Computed values

| crystal | symmetry | case | measured | method | remark | result |
|---|---|---|---|---|---|---|
| hexagonal zinc telluride | P6₃mc, no. 186 | -2% uniaxial strain along [11-20] | unstrained ZnTe (zinc blende, F-43m): hole mass 0.6 m_e (single value) | AM05 | - | hole mass (harmonic mean over directions) 0.231 m_e; energy relative to the unstrained cell 2.429 meV/atom; uniaxial stress, positive in tension -1.377 GPa |
| tetragonal strontium tin oxide | I4/mcm, no. 140 | at 3 GPa | - | GGA-PBEsol | doubtful | hole mass (harmonic mean over directions) 1.939 m_e |
| triclinic Os₂Sb₂TeS | P1̄, no. 2 | -2.4% uniaxial strain along [010] | - | GGA-PBEsol | - | hole mass (harmonic mean over directions) 0.655 m_e; energy relative to the unstrained cell 7.872 meV/atom; uniaxial stress, positive in tension -5.184 GPa |
| monoclinic K₂PdHg₂Cl₈ | C2/m, no. 12 | -1.5% biaxial strain in the (100) plane | - | GLLB-SC | - | hole mass (harmonic mean over directions) 2.681 m_e |
| 4H-carborundum | P6₃mc, no. 186 | +1.5% shear strain between [1-100] and [11-20] | unstrained SiC (4H, P63mc): hole mass 1 m_e (300 K) | GGA-PBEsol | - | hole mass (harmonic mean over directions) 0.722 m_e; energy relative to the unstrained cell 1.385 meV/atom; shear stress 2.848 GPa |
| orthorhombic Al₄GeO₄ | Cmc2₁, no. 36 | - | - | GGA-PBEsol | doubtful | hole mass (harmonic mean over directions) 3.918 m_e |
| triclinic Ag₃AuO₆ | P1, no. 1 | - | - | PBEsol+D3(BJ) | - | hole mass (harmonic mean over directions) 2.794 m_e |
| C6H3F3 | C2/c | at 6 GPa | - | LDA | doubtful | hole mass (harmonic mean over directions) 3.717 m_e |